Crystal	System	Method	Remark	Result
atomic O adsorbed on α-quartz SiO2(0001) with 9.7 geminal silanols per nm²	coverage 0.70 per nm²	r2SCAN+rVV10	at best metastable, as a reacted form is lower in r2SCAN+rVV10; a bond of the surface opens	slab deformation energy 3.74 eV; adsorbate-surface interaction energy E_int at the adsorbed geometry -4.81 eV; nonlocal dispersion contribution to the adsorption energy -0.08 eV; ΔZPVE upon adsorption 0.10 eV; highest harmonic ν̃ of the adsorbate 955 1/cm
HCOOH/α-MoO₃(010) (clean surface)	molecular adsorption, coverage 0.77 nm⁻²	r2SCAN+rVV10	-	slab deformation energy 0.07 eV; energy cost of distorting the adsorbate from its free geometry to its adsorbed geometry 0.02 eV; adsorbate-surface interaction energy E_int at the adsorbed geometry -0.59 eV; nonlocal dispersion contribution to the adsorption energy -0.20 eV; ΔZPVE upon adsorption 0.04 eV; highest harmonic ν̃ of the adsorbate 3580 1/cm